First-principles data

BaCaSn (Pnma)
functional: r²SCAN
calculated energy gap: 0.51 eV